DFT results

The V_N–O complex in HfN (No. 225) (O coordinated by 6 Hf) was studied in r2SCAN, where its closest O-Hf contact equals 2.33 Å and its O–vacancy distance (vacancy on the nearest ideal N site) equals 0.00 Å.
dissociative electron attachment to gas-phase Rh(O)H yielding O⁻ and RhH was studied in ωB97M-V//ωB97X-D3(BJ) (remark: not checked against measurements; unsure, as CCSD(T) disagrees), where its reaction threshold energy from thermochemistry at 0 K equals 2.04 eV.
Within HSE06 on r²SCAN+rVV10 geometries, 4H hexagonal PbHfO3 (stress-free, space group Cc) (remark: not checked against measurements; the 4H hexagonal cell's phonons weren't tested) is found to have a calculated band gap of 4.41 eV.
Within rev-vdW-DF2, Al(hfac) adsorbed on Ir(111) (hfac: hexafluoroacetylacetonate) is found to have a nearest surface Ir distance from adsorbate Al of 2.50 Å, a nearest surface Ir distance from adsorbate O of 2.13 Å, a nearest surface Ir distance from adsorbate C of 2.16 Å, a longest aluminum-oxygen bond length in the adsorbate of 1.89 Å, a longest oxygen-carbon bond length in the adsorbate of 1.44 Å and a longest carbon-carbon bond length in the adsorbate of 1.54 Å.
A Cl atom (bonded to Ti, and to Ti of the surface; one of 4 alike) of intact adsorbed TiCl4 on pristine TiN (100) facet (θ = 0.86 nm⁻²) was studied in PBEsol ΔSCF on r²SCAN+rVV10 geometries (remark: its lab check passed, but had no case like this), where its binding energy Eb of the chlorine 2p3/2 level with respect to the Fermi energy after calibration to one experimental line equals 199.13 eV.
Within r²SCAN on HSE06 geometries, interstitial Mo in diamond cubic Si (Fd-3m) (charge +1, spin 1/2, about C3v symmetry) (remark: sensitive to the k-mesh) is found to have an integrated spin density summed over all Mo sites of 0.32 electrons and an integrated spin density summed over all Si sites of 0.69 electrons.
the reaction Mo(CH2CHCH2)Cp(CO)2* → Mo(CH2CHCH2)Cp(CO)* + CO* on Mo(110) precovered with 1.7 (Cp) per nm² (A = 1.75 nm²) was studied in harmonic transition-state theory on rev-vdW-DF2 (remark: this method missed its lab check on clean surfaces' barriers; may be too fast, as any rise to the separated fragments isn't counted), where its base-10 logarithm of the reaction probability per incident gas molecule at 300 °C, if not blocked by the layer equals 0.0.
gaseous SiH(NHtBu) (name: (tert-butylamido)hydridosilicon) was studied in ωB97M-V without VV10//ωB97X-D3(BJ) (remark: not checked against measurements), where its electronic contribution to the mean static polarizability equals 13.8 Å3.
Within HSE06-D3(BJ)//r²SCAN+rVV10, the etch step (*O)SiF3 + CF4(g) → *OCF3 + SiF4(g) (CF4 breaking the last Si-O back bond; once the site has reacted with 2 HF) on α-cristobalite SiO2(101) surface with 4.9 single silanols/nm² (in-plane cell area of 1.63 nm²) (remark: not checked against measurements) is found to have a pre-reaction adsorption energy (negative = favorable) of -0.15 eV, a ΣE(isolated products) − ΣE(isolated reactants) of 0.07 eV, an energy change on forming the adsorbed products from the separated reactants of -0.03 eV and an energy required to desorb the volatile reaction product of 0.10 eV.
Within PBEsol (partly with r²SCAN force constants) + T-matrix and Boltzmann transport, the Na_i defect in α-Al2O3 (charge state +1, free-carrier scattering neglected, defect concentration 1 × 10²⁰ cm⁻³) (remark: the same calculation in r2SCAN missed its lab check on dopants that give free carriers; the defect's scattering is probably a little low) is found to have a mode-averaged phonon-defect scattering rate at 2 THz with only the interatomic force constants (IFCs) perturbed of 0.29 ns⁻¹, a mode-averaged phonon-defect scattering rate at 3 THz with only the interatomic force constants (IFCs) perturbed of 1.6 ns⁻¹, a mode-averaged phonon-defect scattering rate at 4 THz with only the interatomic force constants (IFCs) perturbed of 5.5 ns⁻¹, a mode-averaged phonon-defect scattering rate at 6 THz with only the interatomic force constants (IFCs) perturbed of 47 ns⁻¹, a mode-averaged phonon-defect scattering rate at 8 THz with only the interatomic force constants (IFCs) perturbed of 130 ns⁻¹ and a mode-averaged phonon-defect scattering rate at 12 THz with only the interatomic force constants (IFCs) perturbed of 170 ns⁻¹.
Within PBEsol, the band of the twist of NH2 bonded to two Si (mixed with the Mo-N stretch of N bonded to Mo and Si; Si-N stretch of N bonded to Mo and Si; the lower in wavenumber of 2 such; one mode per cell) at the reacting site after the step N-MoF5* + NH3 → N-MoF4(NH2)* + HF (earlier: MoF6 binds at N-H and loses F as HF; one surface proton had also moved) on β-Si3N4(0001) (NH2: 6.0 nm⁻², NH: 6.0 nm⁻²) (simulation cell of 1.5 nm²) (remark: not checked against measurements; the product may have lower forms) is found to have an IIR per cell (E ⊥ surface) of 170 km/mol.
the third transition state in the aqueous cleavage of the Si-F bond of Si(OSiH3)(OH)2-F (a cluster model of fluorinated SiO2) by acid hydrolysis with H3O⁺ (3 further explicit waters, etchant at 1 mol/L, associative path; at this point: Si-F breaks and H transfer) was studied in B3LYP-D4/C-PCM, where its length of the Si–F bond to the leaving group equals 2.176 Å and its magnitude of the unstable-mode frequency equals 223 1/cm.